Computed values

Within PW91, yttrium scandium aluminum nitride (YScAlN3) (space group Imm2) (pressurized to 4 GPa) is found to have a calculated bandgap energy of 0.55 eV. wurtzite GaAs (+0.75% [0001] uniaxial strain) was studied in GW (G0W0 from PBE), where its calculated lowest direct band-gap energy E_dir equals 1.095 eV. As measured, unstrained GaAs (F-43m) has a band gap of 1.42 eV (300 K, bulk). Within DFT-LDA, Mo2SSeTe2 (space group P3m1) (+1% biaxial strain in the (0001) plane) is found to have an E_strain of 2.621 meV/atom and a mean in-plane stress σ_∥ (positive = tensile) of 2.075 GPa. In4Ga2Sb3As3 (space group P-4m2) was studied in PET-OMAD-S (machine-learned potential), where its atomic volume equals 29.4 Å³ per atom. Ca2Zn3Se2Te3 (space group R3m) was studied in PBEsol+U, where its calculated bandgap energy equals 0.62 eV. Within DFT (PBE), vanadium cobalt silicide (VCoSi) (space group Pnma) (-3% biaxial strain in (100), no Poisson relaxation) is found to have a density of electronic states g(E) within roughly 0.4 eV on either side of the Fermi level of 0.677 states/eV per atom, an E_strain of 37.90 meV/atom and a mean in-plane stress σ_∥ (positive = tensile) of -17.73 GPa. Within DFT (PBE), europium palladium platinum arsenide (EuPdPtAs2) (space group P4/nmm) is found to have an atomic volume of 19.9 Å³ per atom. ThNiPb (space group P-62m) was studied in r2SCAN+rVV10, where its formation enthalpy equals -0.40 eV per atom. indium gallium aluminum antimonide (In2GaAlSb4) (space group P-4m2) (+2% [001] uniaxial strain) was studied in PBE+D3(BJ) (remark: doubtful: the gap is so narrow that the bands may be crossed or inverted), where its calculated lowest direct band-gap energy E_dir equals 0.038 eV. Within DFT (PBE), lead titanium ruthenium oxide (Pb2TiRuO6) (space group Pmm2) (+0.8% (001) biaxial strain) is found to have a calculated bandgap energy of 0.00 eV. Ni2B2O5 (space group P-1) was studied in PBE+U, where its formation enthalpy equals -2.15 eV per atom. Sc3In2N5 (space group I4/mmm) (-1% biaxial strain in the (001) plane) was studied in PET-OMat-S (machine-learned potential), where its E_strain equals 2.558 meV/atom and its mean in-plane stress σ_∥ (positive = tensile) equals -3.477 GPa. cadmium magnesium copper oxide (Cd3MgCu2O6) (space group P31m) was studied in r2SCAN+rVV10, where its atomic volume equals 13.7 Å³ per atom. tantalum tungsten molybdenum selenide (TaWMo2Se8) (space group Cm) (+2.25% [001] uniaxial strain) was studied in r2SCAN+rVV10 (remark: doubtful), where its density of electronic states g(E) within roughly 0.4 eV on either side of the Fermi level equals 0.250 states/eV per atom. A two-dimensional crystal of ReWS3Se was studied in r2SCAN meta-GGA, where its density of electronic states g(E) within roughly 0.2 eV on either side of the Fermi level equals 0.428 states/eV per atom. Within DFT (PBEsol), the Ni-Cu-Sn compound Ni3Cu3Sn2 (space group R-3m) (pressurized to 20 GPa) is found to have an atomic volume of 12.0 Å³ per atom.